MgPd9Al2 in P4/mmm by r2SCAN → absorption of a small sphere in water (400 to 700 nm) 15 μm²/μm³, absorption of a small sphere in water (700 to 1350 nm) 5.4 μm²/μm³
Cl₆Os in P-31m, #162 by r2SCAN+rVV10 → theoretical band gap with spin-orbit coupling 0.00 eV
Cl₉SU in P2₁2₁2₁, #19 by r2SCAN+rVV10 → volume 28 Å³/atom
Sr3SeO6 in Cc by r2SCAN → energy above hull 0.0 meV/atom, cohesive energy 4.81 eV/atom, density 5.40 g/cm³
K₃NpO₄(OH)₂·2H₂O in P2₁/c, #14 by r2SCAN → elastic constant (C44) 13.9 GPa, elastic constant (C55) 18.1 GPa, elastic constant (C66) 13.8 GPa, elastic constant (C15) -1.5 GPa, elastic constant (C25) 3.2 GPa, elastic constant (C35) -1.8 GPa
Al₁₃Ru₄ in C2/m, #12 by r2SCAN → states at the Fermi level 0.21 per eV per atom
RhRu₃Y₂ in R-3m, #166 by r2SCAN → volume 18 Å³/atom
MgO₁₂P₃TiV in Cc, #9 by r2SCAN+U → volume 12 Å³/atom
C₁₁H₇ClO₃ in P-1, #2 by r2SCAN+rVV10 → field gradient Vzz (Cl) 34.8 ×10²¹ V/m², field gradient's asymmetry (Cl) 0.12, quadrupole coupling size (Cl) 68.8 MHz, highest NQR line (Cl) 34.5 MHz
CaGa₂Ni₅ in Immm, #71 by r2SCAN → quadrupole coupling size (Ga) 15.2 MHz, highest NQR line (Ga) 7.93 MHz
PuSe₄Tl₅ in C2/m, #12 by r2SCAN+rVV10 → electron density of states mass 0.91 m_e, effective density of conduction states at 300 K 2.2e+19 per cm³, distance to the next conduction band of its spin 0.48 eV, hole density of states mass 21 m_e, effective density of valence states at 300 K 2.4e+21 per cm³, distance to the next valence band of its spin 0.04 eV
Mg₅Sn₄Zn in P4/mmm, #123, 119Sn Mössbauer parameters by r2SCAN → mean isomer shift against CaSnO3 or SnO2 2.56 mm/s
Er2Au2Sn in P42/mnm by r2SCAN → nearest neighbours (Au–Au) 2.83 Å, nearest neighbours (Er–Au) 2.89 Å, nearest neighbours (Au–Sn) 3.07 Å
YRhIrGe2 in P4/nmm by r2SCAN → mean Bader charge (Y) 1.81 e, mean Bader charge (Rh) -1.15 e, mean Bader charge (Ir) -0.94 e, mean Bader charge (Ge) 0.14 e
KPaSSe₂ in P4/mmm, #123 by r2SCAN+rVV10 → electrons per atom (filled shells, K 3p) 6.0, band centre from the valence band top (filled shells, K 3p) -13.81 eV, electrons per atom (filled shells, Pa 6d) 2.8, electrons per atom (filled shells, Pa 5f) 1.7, band centre from the valence band top (filled shells, Pa 5f) -1.74 eV, electrons per atom (filled shells, Se 4p) 4.5
Cs₂EuO₇P₂ in C2/c, #15 by HSE06 → theoretical least direct gap 2.90 eV
AtHYb in P4/nmm, #129 by r2SCAN+rVV10 → electron mass (in the ab plane) 0.49 m_e, electron mass (along c) 0.43 m_e
GaTiV₆ in Amm2, #38 by r2SCAN → mean Bader basin volume (Ti) 11.4 Å³, mean Bader basin volume (V) 13.8 Å³, mean Bader basin volume (Ga) 18.6 Å³
HfZr3In2C2 in P3m1 by r2SCAN → states at the Fermi level 0.25 per eV per atom
C₉H₆Br₂Cl₂N₄O₂ in P-1, #2 by r2SCAN+rVV10 → hole mass (at 20° from a) 2.1 m_e, hole mass (at 19° from the normal to the ab plane) 4.4 m_e, hole mass (at 14° from the normal to the ac plane) 12 m_e
Mg₁₁Rh₂ in I-43m, #217 by r2SCAN → electrons per atom (filled shells, Rh 4d) 9.0, band centre from the Fermi level (filled shells, Rh 4d) -1.96 eV
C₆H₈AuCl₅N₄ in C2/c, #15 by r2SCAN+rVV10 → elastic constant (C46) 4.0 GPa
AuCo₂Y₃ in P4/mmm, #123 by r2SCAN with spin–orbit coupling → orbital moments (spins along c, Co) 0.056 μB, orbital moments (spins along a, Co) 0.064 μB
Y3PtTe in P21/m by r2SCAN+rVV10 → plasma frequency 1.74 eV, rms Fermi velocity 2.22 ×10⁵ m/s, resistivity times mean free path 39.4 ×10⁻¹⁶ Ω m², lowest plasma frequency 1.38 eV, highest plasma frequency 1.92 eV, resistivity times mean free path along best axis 32.4 ×10⁻¹⁶ Ω m²
Au₃Ca₂Ge in Pmm2, #25 by r2SCAN → volume 22 Å³/atom
CaRu2AsP in I4mm by r2SCAN → resistivity times mean free path along worst axis 23.5 ×10⁻¹⁶ Ω m²
NiSi₃Y in I4mm, #107 by r2SCAN → reflectance (450 nm) 58 %, reflectance (550 nm) 57 %, reflectance (633 nm) 57 %, reflectance (650 nm) 57 %
Cr₆MgP₄ in P-6m2, #187 by r2SCAN → energy of formation -0.5 eV/atom
Nd4N2Te3 in Pnma by r2SCAN+rVV10 → elastic constant (C11) 103 GPa, elastic constant (C12) 27.4 GPa, elastic constant (C13) 39.0 GPa, elastic constant (C22) 103 GPa, elastic constant (C23) 36.2 GPa, elastic constant (C33) 101 GPa
InLi₂Sn in Pmmn, #59 by r2SCAN → width of hyperbolic range 0.00 eV, mean interband ε2 from 800 to 2500 nm 43
InN₂Zr₄ in Cmcm, #63 by r2SCAN → energy of formation -1.2 eV/atom
Al₂Ba in C2/m, #12 by r2SCAN → nearest neighbours (Al–Al) 2.67 Å, nearest neighbours (Ba–Al) 3.51 Å